Computed values

| crystal | space group | system | theory | remark | result | experiment |
|---|---|---|---|---|---|---|
| AlEt3 adsorbed on Ge(100)-(2×1), with one Cl on each dimer atom | - | molecularly adsorbed at 0.78 per nm² | r2SCAN+rVV10 | not checked against measurements; counts from the monomer, though the vapour can be largely dimers; at best metastable, as a reacted form is lower in r2SCAN+rVV10 | adsorption energy (negative if bound) -0.57 eV | - |
| GaInZnO$_{4}$ | No. 160 | substitutional Be impurity at the Zn site (BeZn) | r2SCAN | - | unpaired electrons (charge +3) 1; unpaired electrons (charge +1) 1; unpaired electrons (charge 0) 0.0; local moment on the Be atom (charge +3, in its PAW sphere) -0.01 μB | - |
| Mo((CH3)3CN)2(N(CH3)2)2 adsorbed on Mo(321) | - | - | detailed balance with unit sticking on optB88-vdW//rev-vdW-DF2 | the same calculation in rev-vdW-DF2 missed its lab check on binding energies; some starts fell apart, so it may be short-lived | log10 of the desorption rate constant in s⁻¹ (200 °C) -27.0; log10 of the desorption rate constant in s⁻¹ (300 °C) -18.3; log10 of the desorption rate constant in s⁻¹ (400 °C) -12.2 | - |
| low quartz (SiO$_{2}$) | - | substitutional Cr impurity at the Si site (CrSi), total magnetic moment 3 μB for q = -1 and 4 μB for q = -2, metastable configuration at q = -2 | DD-r2SCAN | such values missed their lab check | emission width at 0 K (hole capture at charge -2) 0.66 eV | - |
| HfCl$_{3}$ | No. 193 | - | optB88-vdW//rev-vdW-DF2 | not checked against measurements; has imaginary modes; open d shells are described poorly without a U | formation energy -1.9 eV/atom | HfCl3 (phase not stated): formation enthalpy = -195 kcal/mol (298 K) |
| polar orthorhombic (space group No. 29) Hf$_{0.5}$Zr$_{0.5}$O$_{2}$ co-substituted with Al (3.12% of cation sites) and Ga (3.12% of cation sites) plus compensating O-site vacancies (1.56% of O sites) | - | unstressed, one Hf$_{15}$Zr$_{15}$AlGaO$_{63}$ special quasi-random structure, single-domain, long axis labelled 1, positive 3 along the polarization relative to the fluorite parent phase | r2SCAN | not checked against measurements | piezoelectric constant d33 -1.2 pm/V; piezoelectric constant d31 -5.1 pm/V; piezoelectric constant d32 -2.4 pm/V; piezoelectric constant d15 -5.3 pm/V; piezoelectric constant d24 14.7 pm/V; piezoelectric constant d33,f of a clamped film (along c) -3.17 pm/V | - |
| AlF$_{2}$I(a) → AlFI(a) + F(a) on RhAl(110)-Al/Rh | - | - | harmonic transition-state theory on RPBE//rev-vdW-DF2 | - | log10 of the reaction probability per collision from the gas (300 °C) 0.0 | - |
| TiN(001)/a-Ta$_{2}$O$_{5}$/TiN(001) stack with 5.2 extra O atoms per nm² | - | O atom (bonded to 2 Ta at 1.83 to 2.02 Å with an angle of 139°; 4.0 Å into the amorphous Ta2O5 from the electrode's outer plane) in a stack | r2SCAN ΔSCF | atoms' shifts narrowly missed their lab check; one small model of the interface; the oxide's binding energies are probably too high | core-level O 1s binding energy (from the Fermi level, calibrated to one measured line) 530.73 eV | - |